Computed values

According to vdW-DF2, monoclinic TaRb2F2Br4 (C2/m, no. 12) (remark: doubtful: it includes the strain energy of another functional's geometry) has a heat of formation of -2.3 eV atom⁻¹.
At the HSE06 level, a Lu(Ta) center (6-fold site) in ε-TaN (P-62m, no. 189) (site fraction 1/18) shows a mean density of states in a window of roughly ±0.4 eV centred on EF of 0.102 states/eV per atom.